Calculated properties

* gallium aluminum nitride (Ga₂AlN₃) [Imm2]: HSE06 formation energy -0.9 eV per atom
* HfOs [Pm-3m]: r2SCAN shear modulus 131 GPa, Young's modulus 331 GPa
* tungsten trioxide [P4/nmm]: r2SCAN formation energy -2.3 eV per atom [experiment: WO3 (monoclinic, P21/c): formation enthalpy = -842.7 kJ/mol (298 K)]
* cesium lead gold bromide (Cs₆Pb₅AuBr₁₈) [P1̄]: r²SCAN+rVV10 density 5.05 g/cm³, energy above competing phases 42 meV/atom, cohesive energy 3.06 eV/atom, states at Fermi level 0.10 per eV per atom
* yttrium cobalt boride (Y₃Co₁₃B₂) [P6/mmm]: r2SCAN volume 13 Å³ per atom
* intermetallic YHf₂ [P6/mmm]: r2SCAN density 9.89 g/cm³, energy above competing phases 205 meV/atom, cohesive energy 5.41 eV/atom, states at Fermi level 0.95 per eV per atom
* Zn₃₂SiTe₃₁ [P4̄m2]: r2SCAN density 5.56 g/cm³, energy above competing phases 36 meV/atom, cohesive energy 2.42 eV/atom, states at Fermi level 0.08 per eV per atom
* vanadyl phosphate [P4₂/mbc]: r2SCAN depth of the self-trapped hole's level 1.57 eV, hole self-trapping energy 0.58 eV